{"formula": "PtCu", "sg": "P-6m2", "xc": "PBEsol", "cell volume per atom [Å3/atom]": 13.4}